W((CH3)3CN)2(N(CH3)2)2/N2O thermal ALD process for W on W(110), doses: 10 Pa for 2 s then 100 Pa for 10 s, with 5 s purges by a mean-field microkinetic model on r2SCAN+rVV10//rev-vdW-DF2 (worse than guessing on published processes) (remark: this model missed its lab check; the model has no sink for the precursor's carbon, so any that stays limits growth; saturation is unsure, as dense layers rebuild the surface; no growth of W, with solid W17O47 favoured; that may be false, as this functional puts deposition too far uphill) → net W deposition per ALD cycle at 100 °C 0.00 atoms/nm², net W deposition per ALD cycle at 200 °C 0.00 atoms/nm², net W deposition per ALD cycle at 300 °C 0.00 atoms/nm², net W deposition per ALD cycle at 400 °C 0.00 atoms/nm²